When Ni<sub>2</sub>Sb<sub>2</sub>SrZr (R3m) is calculated with r2SCAN, the DOS within ~0.2 eV of E<sub>F</sub> is 0.183 states/eV per atom.